First-principles data

## Bi6La3SbAs2 (C2/m), +0.5% (010) biaxial strain
optB88-vdW results
calculated band gap: 0.0 eV